Simulation summary

hydrolytic cleavage of the Si-Si bond of SiH2(OH)-Si(OH)3 in liquid water (cluster model for Si), 3 additional explicit water molecules, pure water, associative pathway, not the lowest one found; PBE0-D3(BJ)/SMD//B3LYP-D4 (remark: this method missed its lab check); Gibbs energy of activation at 25 °C taken as the largest increase from the reactants or any preceding minimum 121.1 kJ mol⁻¹
aqueous cleavage of the Si-N bond of Si(NH2)2F-NHSiH3 (a cluster model of silicon nitride) by H2O2 (keeping its O-O bond), explicit solvation by 3 further H2O, 1 mol dm⁻³ etchant, by an associative mechanism; ωB97M-V/SMD//B3LYP-D4 (remark: this method missed its lab check; probably overstates the barrier, as another protonated group would leave first; ωB97M-V's Si-N barriers are far below those from measured etch rates); Gibbs energy of activation at 25 °C taken as the largest increase from the reactants or any preceding minimum 52.7 kJ mol⁻¹; log₁₀(k_TST/s⁻¹) per bond (25 °C, [etchant] = 1 M) 3.6
Si–C bond oxidation by H2SO5 in aqueous solution for the Si(OSiH3)3-CH3 cluster model of low-k organosilicate glass, stepwise oxidation mechanism, with 3 additional explicit waters, etchant as a preformed complex at 1 M; r2SCAN-D4/SMD//B3LYP-D4 (remark: this method missed its lab check); Gibbs energy of activation at 25 °C taken as the largest increase from the reactants or any preceding minimum 120.6 kJ mol⁻¹; log10(k_Eyring/s⁻¹) per bond at 25 °C with 1 mol/L pre-associated etchant -8.3
aqueous Ga-O scission with H2O2 as the etching species (no O-O cleavage, Ga(OH)F(H2O)-OGa(OH)2(H2O) cluster for Ga2O3), 3 additional explicit water molecules, 1 M etchant, pathway in which the metal first binds the incoming group; ωB97M-V/SMD//B3LYP-D4 (remark: this method missed its lab check; the metal has fewer neighbors than in many solids, so may react far more easily than its film; the metal may hold too few waters; ωB97M-V's barriers on metals are below measured ones; forms with a further bridge, which can be much lower, were left out); Gibbs energy of activation at 25 °C taken as the largest increase from the reactants or any preceding minimum 48.0 kJ mol⁻¹; log₁₀(k_TST/s⁻¹) per bond (25 °C, [etchant] = 1 M) 4.4
the aqueous cleavage of the Ga-N bond of GaCl2(H2O)-NH2 (a cluster model of GaN) by H3PO4, 3 further explicit waters, etchant at 1 mol/L, a path on which the metal first binds the new group; r2SCAN-D4/SMD//B3LYP-D4 (remark: this method missed its lab check; the metal has fewer neighbors than in many solids, so may react far more easily than its film; the metal may hold too few waters; ωB97M-V's barriers on metals are below measured ones); Gibbs energy of activation at 25 °C taken as the largest increase from the reactants or any preceding minimum 56.0 kJ mol⁻¹; log₁₀(k_TST/s⁻¹) per bond (25 °C, [etchant] = 1 M) 3.0
Si-O bond breaking by aqueous F⁻ etchant in the Si(OH)3-OZr(OH)3 cluster model of Zr silicate, explicit solvation by 3 further H2O, 1 mol dm⁻³ etchant, by an associative mechanism; LC-ωPBE-D3(BJ)/SMD//B3LYP-D4 (remark: this method missed its lab check; the metal has fewer neighbors than in many solids, so may react far more easily than its film; the metal may hold too few waters; forms with a further bridge, which can be much lower, were left out); Gibbs energy of activation at 25 °C taken as the largest increase from the reactants or any preceding minimum 74.0 kJ mol⁻¹; log₁₀(k_TST/s⁻¹) per bond (25 °C, [etchant] = 1 M) -0.2
Si–N bond cleavage by aqueous OH⁻ in the silicon nitride cluster model SiH(OH)2-NHSiH3, explicit solvation by 3 further H2O, 1 mol dm⁻³ etchant, by an associative mechanism; LC-ωPBE-D3(BJ)/SMD//B3LYP-D4 (remark: this method missed its lab check; ωB97M-V's Si-N barriers are far below those from measured etch rates); Gibbs energy of activation at 25 °C taken as the largest increase from the reactants or any preceding minimum 45.6 kJ mol⁻¹; log₁₀(k_TST/s⁻¹) per bond (25 °C, [etchant] = 1 M) 4.8
acid-hydrolytic rupture of the Si–N linkage of Si(NH2)2F-NH2 (a molecular model of silicon nitride) by H3O⁺ in aqueous media, 3 additional explicit water molecules, 1 M etchant, associative mechanism, second alternative to the lowest pathway found; r2SCAN-D4/SMD//B3LYP-D4 (remark: this method missed its lab check; ωB97M-V's Si-N barriers are far below those from measured etch rates); Gibbs energy of activation at 25 °C taken as the largest increase from the reactants or any preceding minimum 52.5 kJ mol⁻¹